{"compound": "pentatantalum trisilicide (Ta5Si3)", "space_group": "No. 69", "system": "substitutional Pt on the Si site (10-fold site), 1 of 12 replaced", "method": "GAM", "DOS near EF (about ±0.4 eV) [states/eV per atom]": 0.335}
{"compound": "Ca3Mg4", "space_group": "No. 176", "method": "r2SCAN-L", "DOS near EF (about ±0.4 eV) [states/eV per atom]": 0.780}
{"compound": "Zr4MoIn3", "space_group": "No. 123", "system": "substitutional Ta on the Zr site (13-fold site), 1 of 16 replaced", "method": "r2SCAN", "DOS near EF (about ±0.4 eV) [states/eV per atom]": 0.599}
{"compound": "Cu2ZnAsS4", "space_group": "I-42m", "system": "P substituting for S, 1 in 16", "method": "r2SCAN", "DOS near EF (about ±0.4 eV) [states/eV per atom]": 0.277}
{"compound": "Ti2SiAs3", "space_group": "No. 115", "system": "substitutional Hf on the Ti site, 1 of 8 replaced", "method": "HSE06", "DOS near EF (about ±0.4 eV) [states/eV per atom]": 0.262}
{"compound": "LiCu3MnSe4", "space_group": "No. 215", "method": "WC", "DOS near EF (about ±0.4 eV) [states/eV per atom]": 0.481, "degree of spin polarisation around EF [%]": 72.16, "largest on-site spin moment [Bohr magnetons]": 3.235}
{"compound": "Ti2VFe", "space_group": "No. 123", "system": "substitutional Ta on the vanadium site, 1 of 8 replaced", "method": "PBEsol", "DOS near EF (about ±0.4 eV) [states/eV per atom]": 1.058}
{"compound": "Nb4InC2P", "space_group": "No. 187", "method": "r2SCAN", "DOS near EF (about ±0.4 eV) [states/eV per atom]": 0.397}
{"compound": "Mg9Si5", "space_group": "No. 176", "system": "substitutional Ir on the Si site (site 1 of 3), 1 of 10 replaced", "method": "r2SCAN+D3(BJ)", "DOS near EF (about ±0.4 eV) [states/eV per atom]": 0.255}
{"compound": "Heusler NbNi2Sn", "system": "substitutional In on the Sn site, 1 of 8 replaced", "method": "r2SCAN+rVV10", "DOS near EF (about ±0.4 eV) [states/eV per atom]": 0.554}
{"compound": "HfTi3Mo4C8", "space_group": "P-1", "method": "r2SCAN", "DOS near EF (about ±0.4 eV) [states/eV per atom]": 0.312}
{"compound": "Ba3Sr3Mg3Zn2HgN3", "space_group": "Pmmm", "method": "PBEsol", "DOS near EF (about ±0.4 eV) [states/eV per atom]": 0.636, "Voigt–Reuss–Hill shear modulus [GPa]": 25.11, "E_VRH [GPa]": 62.96, "highest Γ-point phonon frequency of the simulation cell [cm^-1]": 573.7, "ΔH_mix relative to BaSrMgZnN (Pmmm) and BaSrMgHgN (Pmmm) [meV per atom]": -1.443, "Hill-averaged Poisson ratio": 0.254}
{"compound": "MgMnP", "space_group": "No. 129", "system": "substitutional Sn on the Mg site, 1 of 8 replaced", "method": "r2SCAN", "remark": "doubtful", "DOS near EF (about ±0.4 eV) [states/eV per atom]": 0.449, "degree of spin polarisation around EF [%]": 30.79, "total spin magnetic moment of the cell [Bohr magnetons]": 22.12}
{"compound": "SrCu3", "space_group": "R-3m", "system": "Ag substituting for Cu (site 1 of 2), 16.7% Ag", "method": "mBEEF", "DOS near EF (about ±0.4 eV) [states/eV per atom]": 0.365}
{"compound": "RuCo3Cu2", "space_group": "No. 38", "system": "neutral Cu monovacancy (next to 6 Co and 6 Cu), 36-atom simulation cell", "method": "PBEsol", "DOS near EF (about ±0.4 eV) [states/eV per atom]": 1.093, "degree of spin polarisation around EF [%]": -23.66, "total spin magnetic moment of the cell [Bohr magnetons]": 24.57, "largest on-site spin moment [Bohr magnetons]": 1.561}
{"compound": "Fe5Ga3", "space_group": "No. 65", "method": "r2SCAN+rVV10", "DOS near EF (about ±0.4 eV) [states/eV per atom]": 0.464, "degree of spin polarisation around EF [%]": -33.17, "largest on-site spin moment [Bohr magnetons]": 2.776}
{"compound": "Nb2WSi6", "space_group": "No. 21", "system": "neutral W monovacancy, 36-atom simulation cell", "method": "r2SCAN", "DOS near EF (about ±0.4 eV) [states/eV per atom]": 0.301}
{"compound": "Nb5GaSb2", "space_group": "No. 15", "system": "substitutional Cd on the Ga site, 1 of 4 replaced", "method": "r2SCAN", "DOS near EF (about ±0.4 eV) [states/eV per atom]": 0.537}
{"compound": "Y6Rh5Ga", "space_group": "No. 12", "system": "neutral Y monovacancy (next to 2 Ga, 6 Rh and 6 Y), 24-atom simulation cell", "method": "HSE06", "DOS near EF (about ±0.4 eV) [states/eV per atom]": 0.489}
{"compound": "NiCo2Ge2", "space_group": "No. 51", "system": "substitutional In on the Ge site (9-fold site), 1 of 12 replaced", "method": "r2SCAN", "DOS near EF (about ±0.4 eV) [states/eV per atom]": 0.668}
{"compound": "Mg3Y3PdGa2", "space_group": "No. 157", "system": "neutral Y monovacancy, 27-atom simulation cell", "method": "LAK", "DOS near EF (about ±0.4 eV) [states/eV per atom]": 0.702}
{"compound": "SnNi2Se3", "space_group": "No. 164", "method": "r2SCAN-L", "DOS near EF (about ±0.4 eV) [states/eV per atom]": 0.549}
{"compound": "Ir2Cu3Al5", "space_group": "C2/m", "method": "PBEsol", "DOS near EF (about ±0.4 eV) [states/eV per atom]": 0.303}
{"compound": "CaCu6As2", "space_group": "No. 123", "method": "r2SCAN+SOC", "DOS near EF (about ±0.4 eV) [states/eV per atom]": 0.313}
{"compound": "La2Co4Ge3As", "space_group": "No. 99", "system": "neutral native As interstitial, 30-atom simulation cell", "method": "LDA", "DOS near EF (about ±0.4 eV) [states/eV per atom]": 0.726, "degree of spin polarisation around EF [%]": -10.04, "total spin magnetic moment of the cell [Bohr magnetons]": 8.226, "largest on-site spin moment [Bohr magnetons]": 0.837}
{"compound": "RuRh7", "space_group": "No. 225", "method": "PBEsol", "DOS near EF (about ±0.4 eV) [states/eV per atom]": 1.280}
{"compound": "MgMnAu14", "space_group": "No. 123", "system": "neutral Au monovacancy (site 2 of 5), 32-atom simulation cell", "method": "r2SCAN+rVV10", "DOS near EF (about ±0.4 eV) [states/eV per atom]": 0.312, "degree of spin polarisation around EF [%]": -7.98, "total spin magnetic moment of the cell [Bohr magnetons]": 9.374, "largest on-site spin moment [Bohr magnetons]": 4.482}
{"compound": "SrMg6In6", "space_group": "No. 12", "method": "r2SCAN", "DOS near EF (about ±0.4 eV) [states/eV per atom]": 0.358}
{"compound": "La2InBi5", "space_group": "No. 65", "system": "substitutional Pb on the In site, 1 of 4 replaced", "method": "LDA", "DOS near EF (about ±0.4 eV) [states/eV per atom]": 0.537}
{"compound": "Ca3Pt2Ge3", "space_group": "P21/m", "system": "neutral Ca vacancy (9-fold site), 32-atom cell", "method": "PBEsol", "DOS near EF (about ±0.4 eV) [states/eV per atom]": 0.506}
{"compound": "Pd3Ni5Ge4", "space_group": "No. 6", "system": "substitutional Cu on the Pd site (site 1 of 3), 1 of 6 replaced", "method": "HSE06", "DOS near EF (about ±0.4 eV) [states/eV per atom]": 0.328}
{"compound": "Sc2Ir6B", "space_group": "Fm-3m", "system": "Y substituting for Sc, 1 in 8", "method": "PBEsol", "remark": "doubtful", "DOS near EF (about ±0.4 eV) [states/eV per atom]": 0.457}